Simulation summary

With RPBE, we obtain for zinc-blende SiGe [F-43m] a GH of 53.99 GPa, an E_VRH of 128.7 GPa, a single-crystal elastic constant C11 of 124.4 GPa, a single-crystal elastic constant C12 of 42.29 GPa and a single-crystal elastic constant C44 of 64.88 GPa. Calculations on Fe2IrNi3B6 (iron iridium nickel boride) [Amm2] with SevenNet-0 (machine-learned potential) (remark: doubtful: it relaxed to a cell whose proportions differ from the given one's by over 8%) yield a GH of 48.52 GPa, an E_VRH of 136.7 GPa, a ν (Hill average) of 0.408, an isotropic aggregate VP of 5.928 km/s, a shear sound speed (polycrystalline) of 2.332 km/s and a Debye temperature from elastic constants of 386.3 K.